Calculated properties

With r2SCAN+rVV10, we obtain for the (110) surface of B2 ZrPd (Pm-3m) an E_vac − EF of 3.81 eV.